Calculations on RaBaO₂ (Pmmn, orthorhombic) with r2SCAN yield an E_b (hydrogenic acceptor) of 20.52 meV, an acceptor Bohr radius of 5.0 angstrom and a static dielectric constant for point-charge screening of 74.4.

Calculations on CaBeH₄ (I4₁/a, tetragonal) with r2SCAN yield an E_b (hydrogenic acceptor) of 156.29 meV, an acceptor Bohr radius of 3.5 angstrom, a hydrogenic donor binding energy of 59.78 meV, a donor Bohr radius of 8.6 angstrom and a static dielectric constant for point-charge screening of 14.2.